First-principles data

| compound | space group | functional | result |
|---|---|---|---|
| Ti2I3Br3 | P-62m | r2SCAN+U+rVV10 | magnetic moment 0.00 μB per atom |
| BaMgCdF6 | Imma | r2SCAN meta-GGA | 5p orbital population per Ba atom (occupied states) 6.0; VBM-referenced center of mass of the occupied Ba 5p partial DOS -8.65 eV; 4d orbital population per Cd atom (occupied states) 10; VBM-referenced center of mass of the occupied Cd 4d partial DOS -4.85 eV; 2p orbital population per F atom (occupied states) 5.8; VBM-referenced center of mass of the occupied F 2p partial DOS -1.32 eV |